Pd substitutional at the S site of freestanding single-layer 2H-MoS<sub>2</sub> / rev-vdW-DF2 (remark: a lower bound, as the guest's own compounds aren't counted; not checked against measurements) / formation energy of the neutral defect under Mo-rich conditions, with μ_Pd referenced to fcc Pd 1.34 eV / formation energy of the neutral defect under S-rich conditions, with μ_Pd referenced to fcc Pd 2.68 eV
Sc substitutional at the W site of freestanding single-layer 2H-WSe<sub>2</sub> / HSE06 (remark: a lower bound, as the guest's own compounds aren't counted; not checked against measurements) / defect formation energy in the neutral charge state, W-rich limit, hcp Sc reference -0.36 eV / defect formation energy in the neutral charge state, Se-rich limit, hcp Sc reference -2.31 eV
Ti substitution at W paired with a neighbouring H adatom, free-standing 2D 2H-WS<sub>2</sub> / r2SCAN+rVV10 (remark: the same atoms are lower as another defect; not checked against measurements) / formation energy when neutral (from hcp Ti, H2 gas and bcc W) -0.20 eV